{"formula": "an extra O atom in amorphous Ni60Nb40", "case": "mean over cells, at the most stable site", "xc": "DFT-r2SCAN", "remark": "a most stable site has a host atom moved to another place, and a lower one may have been missed; a learned potential made the glass", "nearest-neighbour distance of O [angstrom]": 2.08, "O coordination number": 5.3}